{"formula": "Co3PtSi8", "sg": "Pm-3m", "xc": "SOGGA", "E_f [eV/atom]": -0.6}